DFT results

* ZnS (F-43m, no. 216), (111) coherent twin boundary, rotation-type twin: HSE06 on r2SCAN geometries step in an electron's potential energy across the fault (going towards the cation face) 0.015 eV
* SiC (F-43m, no. 216), (111) coherent twin boundary, rotation twin, 2% biaxial tensile strain in the plane: PBEsol on r2SCAN geometries step in an electron's potential energy across the fault (going towards the cation face) 0.140 eV
* ZnTe (F-43m, no. 216), intrinsic stacking fault (ISF) on (111), in-plane biaxial strain of +2% (positive = tensile): HSE06 on r2SCAN geometries step in an electron's potential energy across the fault (going towards the cation face) -0.005 eV